Crystal	Symmetry	Theory	Remark	Formation energy [eV atom⁻¹]	experiment
IrCu2Al	R3m	PET-OMat-S (machine-learned potential)	-	-0.2	-
MoC	P63/mmc	GGA-PBE	doubtful: it includes the strain energy of another functional's geometry	0.0	MoC (phase not stated): formation enthalpy = -2 kcal/mol (298 K)
wurtzite InN	P63mc	vdW-DF-cx	-	0.0	formation enthalpy = -21 kJ/mol (wurtzite, 298 K)
Al4PNS3	P-6m2	r²SCAN	-	-0.5	-